Calculated properties

| formula | symmetry | case | method | remark | result | observed |
|---|---|---|---|---|---|---|
| monoclinic Nb2Mo5 | C2/m | -1.5% biaxial strain in the (001) plane | PET-OMAD-S (machine-learned potential) | - | energy relative to the unstrained cell 8.569 meV/atom; mean in-plane stress, positive in tension -5.833 GPa | - |
| tetragonal YScIn2N4 | I-4m2 | - | r2SCAN | - | onset of strong absorption (10 per μm) 2.907 eV; reflectance at 589 nm 27.39 %; refractive index at 589 nm 3.190; extinction coefficient at 589 nm 0.133; refractive index at 193 nm 2.095; extinction coefficient at 193 nm 2.019 | - |
| cubic K2BiRuO6 | Fm-3m | on the lattice of K2NbRuO6 | HSE06 | - | calculated band gap 0.00 eV | - |
| rhombohedral SrFeBi2O6 | R3 | +3% uniaxial strain along [0001], other dimensions held | PBEsol+DMFT | - | largest lasting moment of a d shell in the paramagnet 4.712 μB; largest instantaneous moment of a d shell 4.741 μB | - |
| orthorhombic Mn2CoPt2Cu3 | Amm2 | - | r2SCAN | - | density of states within about 0.2 eV of the Fermi level 0.369 states/eV per atom; spin polarisation near the Fermi level -28.17 %; largest spin moment on one atom 3.988 μB | - |
| cubic Cs2SbF6 | Fm-3m | - | SevenNet-0 (machine-learned potential) | - | volume 23.3 Å³/atom | - |
| FePd6Au | P4/mmm | - | r2SCAN | - | density of states within about 0.2 eV of the Fermi level 0.794 states/eV per atom; spin polarisation near the Fermi level -44.38 %; largest spin moment on one atom 3.447 μB | - |
| monoclinic In2ZnSiO4 | C2/m | +4.5% biaxial strain in the (001) plane, other dimensions held | WC | - | density of states within about 0.2 eV of the Fermi level 0.060 states/eV per atom | - |
| chalcopyrite ZnGeAs2 | - | at 0.5 GPa | LDA | - | elastic constant C33 115.9 GPa; elastic constant C44 55.19 GPa; Poisson's ratio (Hill average) 0.271; longitudinal speed of sound in a polycrystal 4.980 km/s; transverse speed of sound in a polycrystal 2.789 km/s; elastic Debye temperature 330.0 K | ZnGeAs2 (I-42d) at ambient pressure: transverse speed of sound 2.73 km/s, Debye temperature 263 K (from elastic constants) |
| FeIr4In3 | P4/mmm | -1.2% biaxial strain in the (001) plane | HSE06 | - | calculated band gap 0.00 eV | - |
| cubic Ag3PSe4 | P-43m | - | SG4 | - | Poisson's ratio (Hill average) 0.415; longitudinal speed of sound in a polycrystal 3.493 km/s; transverse speed of sound in a polycrystal 1.333 km/s; elastic Debye temperature 155.4 K | - |
| cubic Ga2RuIr | Fm-3m | - | TASK | doubtful | mean Fermi velocity 9.862 10⁵ m/s | - |